Computed values

Calculations on Cs2LiSb (Cmcm) with PET-MAD-S 1.6+D3(BJ) (machine-learned potential) yield a formation energy of -0.60 eV per atom.
With r²SCAN, we obtain for a neutral Hf interstitial in Hf3CrAl3Ge2 (P31m) (27-atom cell, from the pure elements) a formation enthalpy of 4.26 eV.
With vdW-DF-cx, we obtain for Fe on the Rh site (Fe_Rh) in Co₂RhNb (No. 123) (1 in 8) (remark: doubtful: it includes the strain energy of another functional's geometry) a substitutional energy of 1.01 eV.
Calculations on a (100)-oriented InAuPd₄ surface (No. 12) (8.4 Å film) with r²SCAN yield a mean nearest-neighbour distance of 2.744 Å, an extent of the slab's atomic coordinates along the surface normal of 6.882 Å and a min. internuclear distance of 2.727 Å.